TiNb5 in Cmmm, (100) surface, 4.6 Å film by DFT-PBEsol → electronic density of states near the Fermi level (within about 0.2 eV) 1.468 states/eV per atom
TiPdNi<sub>4</sub> in No. 216, neutral Ti<sub>Pd</sub> center, relative to the pure elements, supercell of 24 atoms by OFR2 (remark: doubtful: it includes the strain energy of another functional's geometry) → defect formation enthalpy ΔH<sub>f</sub> -0.94 eV
NaAlSe<sub>2</sub> in No. 140, (100) surface, slab thickness = 11.3 Å by DFT-PBEsol → EA 3.67 eV
Ga<sub>6</sub>AlP<sub>3</sub>As<sub>4</sub> in No. 8, Cd<sub>Ga</sub> center (site 3 of 6), 1 of 18 replaced by DFT-PBEsol → calculated occupied-unoccupied gap 0.000 eV